HSE06 predicts that Hf3TiMo2C4N2 (C2) has a formation energy of -0.90 eV/atom.
PET-OMat-S (machine-learned potential) predicts that U2Ir2In (P4/mbm) has a volume of 20.9 Å³/atom.
r2SCAN+SOC gives bismuth substituting for antimony (site 3 of 3) in Sr2Pd3CuSb4 (P-4m2) (1 in 16) (remark: doubtful: it includes the strain energy of another functional's geometry) a substitution energy of 0.60 eV.
LDA gives a neutral hydrogen interstitial in VMo2 (I4/mmm) (27-atom cell) a density of states within about 0.4 eV of the Fermi level of 0.553 states/eV per atom.